{"formula": "Zn2CdGe3As6", "sg": "C2", "xc": "GGA-PBEsol", "B0 [GPa]": 65}